formula  space group  system  theory  remark  result
In-Ga-Zn oxide (amorphous, 5:1:6 metal atomic ratio)  -  O atom (neighbours Zn at 2.15 Å (which has 4 O), In at 2.15 Å (6 O), In at 2.17 Å (5 O), In at 2.31 Å (3 O), Zn at 2.39 Å (5 O); 4.4 Å from the defect) at an O vacancy holding one H (charge 0; as H on metal; the missing O was bonded to 1 In, 1 Ga and 1 Zn; nearest metals Ga at 2.0 Å, In at 2.1 Å, Zn at 2.5 Å, Zn at 3.3 Å and Zn at 3.7 Å)  HSE06 on r2SCAN geometries  a learned potential made the glass; it may ionize in a larger cell; this form is never the stable one in HSE06  atomic s spin population ρs in the PAW sphere 0.006 electrons; p component of the local spin magnetization in the PAW sphere 0.058 electrons
β-Si3N4(0001) with NH2 and NH coverages of 6.0 and 6.0 nm⁻²  -  gain peak (mostly the twist of NH2 bonded to two Si) in the infrared difference spectrum (after less before, reacting groups only, field normal to the surface, 20 cm-1 line width) of the step N-MoF5* + NH3 → N-MoF4(NH2)* + HF (earlier: MoF6 binds at N-H and loses F as HF; one surface proton had also moved), slab model with a cell area of 1.5 nm²  r2SCAN+rVV10  such values missed their lab check in r2SCAN+rVV10; the product may have lower forms  harmonic frequency 1133 cm⁻¹
reaction of SiF3(SiF3) with H2O2 in water to give SiF3(OSiF3) and H2O  -  undissociated species, c = 1 mol/L, pure H2O as implicit solvent only  r2SCAN-D4/SMD//B3LYP-D4  checked against only a few measurements  reaction free energy at 25 °C -578.5 kJ mol⁻¹
second transition state in the aqueous cleavage of the Si-N bond of Si(NH2)(OH)2-NHSiH3 (a cluster model of silicon nitride) by HO2⁻ (keeping its O-O bond)  -  3 further explicit waters, etchant at 1 mol/L, associative path; at this point: H transfer  ωB97M-V/SMD//B3LYP-D4  -  Wiberg bond order (WBO) of the silicon–nitrogen bond to the leaving group 0.48; IAO partial charge of the central Si 1.77 e; IAO charge on the leaving N -1.07 e
hafnium disilicide  Cmcm  C49-type, c < a < b, shear on the (100) plane in the [001] direction, all other stresses relaxed  r²SCAN  past the first instability in r2SCAN  separation of the neighboring silicon atoms pulled apart most when sheared to 14% strain 2.807 angstrom; separation of the neighboring silicon atoms pulled apart most when sheared to 17.5% strain 2.881 angstrom; separation of the neighboring silicon atoms pulled apart most when sheared to 21% strain 2.959 angstrom; separation of the neighboring silicon atoms pulled apart most when sheared to 24.5% strain 3.039 angstrom; separation of the neighboring silicon atoms pulled apart most when sheared to 28% strain 3.124 angstrom
adsorbate-free Rh(111)  -  Si atom (in Cl2Si; bonded to 2 Cl, and to 3 Rh of the surface) of reacted SiHCl3 (split into Cl2Si (on Rh), H (on Rh) and Cl (on Rh)), coverage 1.01 × 10¹⁴ cm⁻²  r2SCAN+rVV10  other products may be lower  shortest Si-Cl bond distance 2.05 angstrom; largest bonded Si–Cl distance 2.16 angstrom; minimum adsorbate–substrate bond length d(Si–Rh) 2.26 angstrom; longest Si–Rh(surf) bond length 2.78 angstrom; vertical position with respect to the top non-H surface atom prior to adsorption 1.9 angstrom
gas-phase dissociative ionization e⁻ + IrCp(NCMe) → IrCp⁺ + MeCN + 2 e⁻  -  NCMe: acetonitrile  ωB97M-V//ωB97X-D3(BJ)  not checked against measurements  minimum energy thermochemically required for the reaction at 0 K 9.31 eV
amorphous-phase Zr2Al2O7  -  reaction Zr-O + NH3 → Zr-NH2 + H-O of one molecule with one Zr-O bond, at a 2.02 Å Zr–O bond taken as representative, attacked Zr coordinated to 7 O, leaving O to 1 Al and 2 Zr at angles of 106° and 121° to the bond, IS with the molecule adjacent  r2SCAN+rVV10  a learned potential made the glass; other bonds change too  internuclear distance r between the attacked zirconium and the leaving oxygen 2.06 angstrom; Zr···N separation of the attacked centre and the guest molecule's N 2.95 angstrom; distance d(N–H) between the molecule's N and the H being transferred 1.03 angstrom; leaving O–transferred H separation 1.80 angstrom
amorphous oxide of In and Zn in the atomic ratio 1:5  -  Zn atom (with a share of the trapped electrons; neighbours O at 1.91 and 1.99 Å; nearest metal Zn at 2.43 Å; 1.3 Å from the defect) at an O vacancy (charge 0; the missing O was bonded to 1 In and 3 Zn; nearest metals Zn at 1.3 Å, Zn at 1.5 Å, Zn at 2.1 Å, In at 2.6 Å and In at 3.4 Å)  HSE06 ΔSCF on r2SCAN geometries  not checked against measurements; a learned potential made the glass; includes a lasting rearrangement of the glass  Zn 2p chemical shift in binding energy, referenced to the average of all Zn sites in the defect-free film 0.40 eV
C-type yttrium oxide  -  O–Si complex (O_i–Si_Y), charge -1, C1 symmetry, local vibrational mode: the 2nd highest of 5 found about its light atoms  r²SCAN  its lab check passed, but had no case like this  harmonic vibrational frequency 887 cm⁻¹; harmonic wavenumber for ²⁸Si → ³⁰Si isotopic substitution at the Si atom of the defect 874 cm⁻¹
N2 adsorbed on Mo(110) precovered with 1.1 PhMe per nm²  -  periodic surface cell of 1.75 square nanometres  rev-vdW-DF2  -  Bader charge on the adsorbate (net) -1.46 e; work-function difference between the surface with and without the adsorbate -0.01 eV; top harmonic vibrational frequency of the adsorbed species 1074 cm⁻¹
amorphous Si28B6P4O75 (BPSG, 3 B : 2 P : 14 Si)  -  reaction P=O + H2 → P(H)-OH of one molecule with one P=O bond, at a single P=O bond (length 1.45 Å) picked for a low-lying product, the P attacked having 4 O bonded and the O of the double bond having 1 P  transition-state theory on r2SCAN+rVV10  not checked against measurements; the glass is a bond-switching model; other bonds change too; may be several orders of magnitude too high; no tunnelling or back reaction  log10 of the rate constant in s⁻¹ from the pre-reaction complex at 25 °C -16.7; log10(r/s⁻¹) for the per-bond rate r at 25 °C and an equilibrium gas pressure of 1 bar -29.6
MgZn3Se4  P-43m  Mg-site Ru (Ru_Mg), atomically ordered alloy  r2SCAN with HSE06 band edges  such peaks were too low in GaN  Eem (radiative e⁻ capture, initial charge +2) 1.56 eV
In-Ga-Zn oxide (amorphous, 2:1:1 metal atomic ratio)  -  O atom (bonded to 1 Ga and 2 Zn; 3.71 Å from the defect) at an O vacancy (charge +2; the missing O was bonded to 3 In and 1 Ga; nearest metals In at 2.2 Å, In at 2.3 Å, Ga at 2.4 Å, In at 2.5 Å and In at 3.3 Å)  r²SCAN  such values missed their lab check; a learned potential made the glass  C_Q(¹⁷O) 5.47 MHz; quadrupolar asymmetry 0.47
OH-terminated β-Ga2O3(010) with 5.8 terminal OH/nm² plus 5.8 bridging OH/nm²  -  reaction O-Sn(OMe)3* + H2O → O-Sn(OH)(OMe)2* + MeOH (co-reactant's ligand exchange; following O-H* + Sn(OMe)4 → O-Sn(OMe)3* + MeOH; the grafted Sn is bonded to two O and one OH of the surface), 1.37 nm² simulation cell  RPBE//r2SCAN+rVV10  not checked against measurements  precursor-state adsorption energy before reaction (negative = bound) -0.25 eV; energy of reaction between isolated reactants and isolated products -0.23 eV; reaction energy from separated reactants to adsorbed products, before desorption -0.27 eV; product desorption energy 0.04 eV
oxidative attack of H2O2 on the In–As bond of the In(OH)2(H2O)–AsH2 cluster model of InAs in water  -  explicit solvation by 2 extra waters, 1 molar etchant, oxidation in more than one elementary step  LC-ωPBE-D3(BJ)/SMD//B3LYP-D4  this method missed its lab check; includes the metal's uptake of water; the metal may hold too few waters  Gibbs free energy of the reactant complex relative to the separated reactants at 25 °C -10.2 kJ mol⁻¹; Gibbs free energy of the first transition state (In-O bond formation and H transfer) relative to the separated reactants at 25 °C 32.3 kJ mol⁻¹; G_rel of the intermediate after coordination of a new non-water ligand to the metal and before bond cleavage (25 °C, reference: separated reactants) -2.7 kJ mol⁻¹; Gibbs energy at 25 °C of the 2nd TS (forming bond As–O, breaking bonds In–As and O–O, one hydrogen transfer) minus that of the separated reactants 143.3 kJ mol⁻¹; G(product complex) − G(separated reactants) at 25 °C -276.7 kJ mol⁻¹
first activated complex in the rupture of the In-N bond of the InN model cluster InCl2(H2O)-NHIn(OH)2(H2O) by the F⁻ anion in aqueous medium  -  3 further explicit waters, etchant at 1 mol/L, a path on which the metal first binds the new group; at this point: In-F forms  ωB97M-V/SMD//B3LYP-D4  -  Wiberg bond order (WBO) of the indium–nitrogen bond to the leaving group 0.46; IAO partial charge of the central In 1.30 e; IAO charge on the leaving N -0.99 e; Wiberg index of the developing In···F bond 0.09
fluorinated anatase TiO2(101), with 10.3 F per nm²  -  reaction Ti* + F* + SiH4(g) → TiH* + SiH3F(g) at a top Ti atom (originally bonded to 4 O and 2 F), 1.16 nm² cell  HSE06-D3(BJ)//r2SCAN+rVV10  not checked against measurements; a state may be metastable  reaction energy of the ligand uptake step 0.61 eV
clean C54-TiSi2(001)  -  N atom (bonded to 2 C, and to Ti of the surface; one of 2 alike) of intact adsorbed Sn(NMe2)4, coverage 0.64 × 10¹⁴ cm⁻²  r2SCAN on r2SCAN+rVV10 geometries  the thin slab distorts; the surface is metastable, as it has a lower form; partly dissociated, with a bond stretched by over 18%; at best metastable, as a reacted form is lower  ground-state QTAIM charge of N -1.29 e; Q_Bader of N (final state, incl. core-hole charge) -1.22 e; number of electrons gained by the adsorbate on core-hole formation from Bader analysis, which overestimates the charge transfer 0.62
orthorhombic Hf0.5Zr0.5O2(100) on amorphous SiO2  -  Hf atom (bonded to 5 O at 1.97 to 2.24 Å and 1 N at 2.16 Å; bonded to the added N; 1.5 Å into the orthorhombic Hf0.5Zr0.5O2 from the interface) at an O vacancy with added N (charge +3; spin moment 2 μB; 0.1 Å into the orthorhombic Hf0.5Zr0.5O2 from the interface) in a stack  HSE06 ΔSCF  atoms' shifts narrowly missed their lab check; one small model of the interface; the alloy is an ordered stand-in; the mean of any spin-split line; includes a wider rearrangement of the stack; atoms move off their sites; the frozen core made Hf's shifts 21% too large in test molecules  ΔEB(Hf 4f) relative to the mean defect-free o-Hf0.5Zr0.5O2 line 0.74 eV
AlBrI2 on Al-terminated D0₂₃-ZrAl3(110)  -  -  rev-vdW-DF2  some starts fell apart, so it may be short-lived  adsorption-induced change in zero-point energy 0 eV; Bader charge on the adsorbate (net) -1.23 e; adsorption-induced work function change at a coverage of one adsorbate per 1.47 nm² 0.26 eV; top harmonic vibrational frequency of the adsorbed species 298 cm⁻¹
(101) surface of α-cristobalite SiO2 with 4.9 Q³ silanols/nm²  -  band of the bend of CH bonded to two C and Ru (mixed with the Si-O stretch of OH bonded to Ru and Si; the 5th highest in wavenumber of 5 such; 7 modes per cell) at the reacting site before the step O-Ru(C5H5)* + H2O → O-Ru(OH)* + CpH (earlier: RuCp2 binds at O-H and loses Cp as CpH), slab model with a cell area of 1.6 nm²  rev-vdW-DF2  such values missed their lab check in r2SCAN+rVV10  intensity-weighted mean harmonic frequency 824 cm⁻¹
HfZrO4  Pc  Mg on Hf's site next to Ti on Hf's site, polar orthorhombic phase, Hf and Zr in alternate (001) planes, charge 0, atom: O with 1 O at 1.50 Å, 1 Mg at 2.03 Å and 2 Zr at 2.34 to 2.36 Å, 2.0 Å from the defect  r²SCAN  -  O Bader charge q (ground state) -0.74 e; change in O Bader charge relative to the perfect crystal 0.60 e
gallium nitride  -  N–As complex (N_i–As_N), total magnetization (μB): 1 for q = +2, 0 for q = +1  HSE06  it has rearranged away from the named sites; one charge is never the lowest (negative U); the pair isn't bound at some charges  charge-state transition level (2+/+) referenced to the VBM 1.14 eV; charge-state transition level (2+/+) under the CBM 2.08 eV